* AcRuCoO6 (P312), -3% biaxial strain in the (10-10) plane, other dimensions held: DFT-PBEsol density of electronic states g(E) within roughly 0.2 eV on either side of the Fermi level 0.520 states/eV per atom, spin polarization P close to the Fermi level 40.78 %, largest local magnetic moment (spin contribution) 1.136 μB, E_strain 24.37 meV atom⁻¹, average in-plane stress (tensile positive) -10.16 GPa
* Co₃RhRu₂ (Pmm2, no. 25): MACE-MPA-0 (machine-learned potential) G_VRH 128.4 GPa, Young's modulus (Voigt–Reuss–Hill average) 326.3 GPa, Poisson's ratio (Hill) 0.271, longitudinal sound speed in the polycrystalline material 6.233 km s⁻¹, vt (polycrystal) 3.494 km s⁻¹, Debye characteristic temperature from elastic data 496.5 K
* AgAs₃Pt₄Sr₂ (P4̄m2, no. 115): PET-MAD-S 1.6 (machine-learned potential) frequency of the lowest Γ-point optical mode (negative values denote imaginary frequencies) -31.51 cm^-1
* silicon (C2/m, no. 12): rSCAN directionally averaged hole effective mass (harmonic mean) 0.236 m_0 [expt.: Si (Fd-3m): hole mass 0.49 m_e (300 K)]
* CaO₈P₂Ti (C2/m, no. 12), (100) biaxial strain, ε = +1.2%: DFT (r2SCAN) atomic volume 12.4 Å³ per atom
* IrCu2Ni (I4/mmm): DFT-PBEsol atomic volume 11.9 Å³ per atom
* Zn2SeS (P-4m2): DFT (LDA) ΔEf -0.77 eV per atom
* CoRh₂W (Ama2, no. 40): DFT-PBEsol density of electronic states g(E) within roughly 0.2 eV on either side of the Fermi level 0.714 states/eV per atom, spin polarization P close to the Fermi level 1.77 %, largest local magnetic moment (spin contribution) 0.607 μB
* Al₃Ga₂Mg₃Pd (P6̄2m, no. 189): r2SCAN-L atomic volume 17.6 Å³ per atom
* ClI₅Zr₂ (Amm2, no. 38): rVV10 ΔEf -1.42 eV per atom
* Al₄As₅BiIn₂ (P3m1, no. 156): PET-MAD-S 1.6 (machine-learned potential) ΔEf -0.38 eV per atom
* C24H12B2N4S4 (P-1), at 0.5 GPa: r2SCAN+D3(BJ) (remark: without LO-TO splitting) highest Γ-point phonon frequency 3219 cm^-1
* Mg₂S₄TeZn₃ (R3m, no. 160): PET-OMAD-S (machine-learned potential) G_VRH 21.12 GPa, Young's modulus (Voigt–Reuss–Hill average) 56.59 GPa, elastic constant C11 90.46 GPa, elastic constant C12 45.34 GPa, elastic constant C13 36.05 GPa, elastic constant C33 115.0 GPa
* Fe₉ScY₂ (R3̄m, no. 166): DFT (r2SCAN) a 5.122 Å, lattice parameter c 24.26 Å, density ρ 6.555 g/cc, mean nearest-neighbor separation 2.572 Å
* HgN₆ (P2₁/c, no. 14): HSE06+D3(BJ) theoretical minimum direct band gap 3.499 eV
* Hf₃SSeTe₄ (P3m1, no. 156), (0001) biaxial strain, ε = +0.8%: HSE06+D3(BJ) theoretical bandgap 0.00 eV
* COSe (R3m), on the lattice of COS: DD-r2SCANH theoretical minimum direct band gap 7.106 eV
* CNNaO (R3m, no. 160): DFT (LDA) directionally averaged hole effective mass (harmonic mean) 2.375 m_0
* CSZr₂ MAX phase (P6₃/mmc, no. 194): DFT-PBEsol density of electronic states g(E) within roughly 0.2 eV on either side of the Fermi level 0.188 states/eV per atom
* Ag₂AlBaTe₄ (I4̄2m, no. 121): HISS density of electronic states g(E) within roughly 0.2 eV on either side of the Fermi level 0.330 states/eV per atom
* As₂Be₄NaP (C2/m, no. 12): hybrid DFT (HSE06) average nearest-neighbor distance at the 18-coordinate Na site 3.376 Å
* FeH₆Pb₂ (Fm3̄m, no. 225): SCAN strong-absorption onset (α = 10 μm⁻¹) 2.758 eV, reflectivity at 589 nm 30.29 %, RI at 589 nm 3.443, extinction coefficient at 589 nm 0.126, RI at 193 nm 1.480, extinction coefficient at 193 nm 2.997
* NbIrCu4 (F-43m): PET-OMat-S (machine-learned potential) bulk modulus B 190 GPa
* TaMoRu2Ni2Si6 (Cm), +1% uniaxial strain along [001]: DFT (r2SCAN) atomic volume 14.9 Å³ per atom